Computed values

compound & symmetry & functional & wavelength of the dip in reflectivity [nm] & R_min at the reflectivity dip [%] \\
\hline
yttrium scandium hafnium arsenide (YScHf2As4) & P2/m, No. 10 & r2SCAN meta-GGA & 740 & 31 \\
intermetallic CaCuAl3 & I4mm, No. 107 & r2SCAN meta-GGA & 700 & 49 \\
intermetallic YScNiRu & P4mm, No. 99 & r2SCAN meta-GGA & 470 & 41 \\
thulium rhenium carbide (Tm2ReC2) & Pnma, No. 62 & r2SCAN meta-GGA & 480 & 40 \\
intermetallic IrBe5 & F-43m, No. 216 & r2SCAN meta-GGA & 620 & 11 \\
intermetallic PrCr2Al20 & Fd-3m, No. 227 & r2SCAN meta-GGA & 420 & 63 \\
LaY2Ge4 & Immm & r2SCAN meta-GGA & 530 & 40 \\
Mg4IrCu2 & R-3m & r2SCAN meta-GGA & 670 & 55 \\